Simulation summary

| crystal | space group | system | functional | remark | result |
|---|---|---|---|---|---|
| CdSc2O4 | I-4, No. 82 | at 4 GPa | DFT (PBE) | doubtful | hole conductivity effective mass (directional harmonic mean) 3.260 m0 |
| WRe | R-3m, No. 166 | at 16 GPa | DFT-LDA | - | atomic volume 14 Å^3/atom |
| BaYbPBr | R3m | -1.2% uniaxial strain along [0001] | PET-OMat-S (machine-learned potential) | doubtful: it relaxed to a cell whose proportions differ from the given one's by over 8% | atomic volume 29 Å^3/atom |
| In2GaAlN4 | R3m, No. 160 | - | DFT (PBEsol) | - | lattice constant a 3.326 Å; lattice parameter c 32.95 Å; mass per unit volume 6.033 g/cm^3; mean NN distance 1.988 Å |
| WMoSSe3 | P3m1, No. 156 | - | HSE06@PBE | - | computed band gap 1.3 eV |
| BaSrRu2O6 | Amm2, No. 38 | biaxial ε_∥ = -1.5%, (100) plane | DFT (PBE) | - | first-shell O bond distance (max.) 2.055 Å; out-of-plane strain ε_⊥ for the (100) orientation 0.919 % |
| AuSn8Sb | C222, No. 21 | - | AM05 | - | density of electronic states g(E) within roughly 0.2 eV on either side of the Fermi level 0.474 states/eV per atom |
| WSbO5 | Pnma, No. 62 | - | PET-MAD-S 1.6 (machine-learned potential) | without LO-TO splitting | maximum zone-center phonon frequency (no LO-TO splitting) 913 1/cm |
| CsMnSe2O8 | C2 | - | PBE+U | - | net magnetization 0.0 μ_B/atom |
| InCu3O2 | Cmme, No. 67 | - | LAK | - | density of electronic states g(E) within roughly 0.4 eV on either side of the Fermi level 0.206 states/eV per atom |
| Ge7Si | P3m1, No. 156 | biaxial ε_∥ = +2%, (0001) plane | DFT (PBE) | - | E_strain 8.044 meV/atom; average in-plane stress (σ_xx + σ_yy)/2 (tensile > 0) 2.667 GPa |
| W4Se5Te3 | Pm, No. 6 | - | PET-OMat-S+D3(BJ) (machine-learned potential) | - | arithmetic mean of the Voigt and Reuss shear moduli 32.51 GPa; isotropic Young's modulus in the Voigt–Reuss–Hill (VRH) scheme 80.56 GPa; Poisson's ratio (Voigt–Reuss–Hill average) 0.239 |